Q: What does r2SCAN+rVV10 give for trigonal AsTeYZn (No. 156)?
A: The theoretical volume deformation potential a<sub>V</sub> of the bandgap is 3.11 eV, the bandgap shift per unit pressure is -49.7 meV per GPa and the theoretical change in the minimum direct gap per unit volumetric strain is -1.75 eV.

Task: estimate the r2SCAN+rVV10 result for rhombohedral Mg<sub>2</sub>CdF<sub>6</sub> (magnesium cadmium fluoride) (No. 148).
Answer: theoretical volume deformation potential a<sub>V</sub> of the bandgap 0.41 eV, bandgap shift per unit pressure -14.6 meV per GPa and theoretical change in the minimum direct gap per unit volumetric strain 0.07 eV